Computed values

formula & case & theory & remark & transition level above valence band of amorphous Si3N4 (-3/-4) [eV] \\
\hline
N vacancy near the SiO$_2$/Si$_3$N$_4$ interface & 6.2 Å into the amorphous Si3N4 from interface 2, at a site bonded to 3 Si & HISS & one site in one model; the glass itself may hold the carrier; not converged with the cell's size; the same calculation in HSE06 missed its lab check & 5.10 \\